Computed values

## BaAuGe2 (space group Cmcm), (100) surface, 11.8 Å film
DFT (PBEsol) results
vacuum work function: 3.39 eV

## Ti3Mo2Zn, (101) film, about 9 Å thick ({310} on the underlying cubic axes), with Zr for the outermost Ti
DFT (r2SCAN) results
vacuum work function: 3.25 eV

## CaPdBi, (100)-cut slab, about 11 Å thick (on the ordered crystal's own axes)
DFT (LDA) results
vacuum work function: 3.82 eV

## ScHfIrCu (space group F-43m), (110) surface, 6.8 Å film
DFT (r2SCAN) results
vacuum work function: 3.86 eV

## PdAg4Zn5 (space group P4/mmm), (110) surface, 8.8 Å film
DFT (PBEsol) results
vacuum work function: 4.75 eV

## K<sub>2</sub>VBr<sub>6</sub> (space group C2/m), (110) face, 11.7 Å film
DFT (PBEsol) results
vacuum work function: 5.50 eV

## Fe<sub>3</sub>Pt<sub>2</sub>Ni (space group C2/m), (100) face, 12.8 Å film
DFT (PBEsol) results
vacuum work function: 5.19 eV

## RhPd (space group P-3m1), (10-10) face, 9.4 Å film
DFT (PBEsol) results
vacuum work function: 5.21 eV